First-principles data

With LDA, we obtain for cubic ordered AgBr0.25Cl0.75 [Pm-3m, cubic] (remark: doubtful: it includes the strain energy of another functional's geometry) an energy of mixing from AgBr and AgCl in the Fm-3m structure of 6.983 meV/atom.
With PBEsol, we obtain for tetragonal ordered AgBr0.5Cl0.5 [P4/mmm, tetragonal] (remark: doubtful: it includes the strain energy of another functional's geometry) an energy of mixing from AgBr and AgCl in the Fm-3m structure of 5.728 meV/atom.